Calculated properties

We ran RPBE on F diffusion along the Σ3 (110) twist grain boundary in bcc Mo (remark: the same calculation in r2SCAN missed its lab check) and found that its activation energy including any defect formation (along [1-12]) is 0.70 eV, its activation energy including any defect formation (along [1-1-1]) is 0.79 eV, its activation energy in the easiest direction minus the bulk's is -0.01 eV and its activation energy in the easiest direction minus the bulk's, plus the segregation energy is -0.70 eV.